DFT results

We ran transition-state theory with Eckart tunneling on ωB97M-V//ωB97X-D3(BJ) on gas-phase protolytic ligand exchange between PtCl2(CO)2 and (CH3)2NNH2 forming Pt(CH3N(CH3)NH)Cl(CO)2 and HCl (remark: this method missed its lab check on rates) and found that its log10(k∞/cm³ molecule⁻¹ s⁻¹) at 100 °C is -36.1, its log10(k∞/cm³ molecule⁻¹ s⁻¹) at 200 °C is -31.8, its log10(k∞/cm³ molecule⁻¹ s⁻¹) at 300 °C is -29.0 and its log10(k∞/cm³ molecule⁻¹ s⁻¹) at 400 °C is -26.9. When the gas-phase protolysis Pt(CH3)(cod)F + HF → Pt(cod)F2 + CH4 (cod: 1,5-cyclooctadiene) is calculated with transition-state theory with Eckart tunneling on PBE0-D3(BJ)//ωB97X-D3(BJ) (remark: the same calculation in ωB97M-V missed its lab check on rates), the log10(k∞/cm³ molecule⁻¹ s⁻¹) at 100 °C is -30.0, the log10(k∞/cm³ molecule⁻¹ s⁻¹) at 200 °C is -26.6, the log10(k∞/cm³ molecule⁻¹ s⁻¹) at 300 °C is -24.3 and the log10(k∞/cm³ molecule⁻¹ s⁻¹) at 400 °C is -22.7.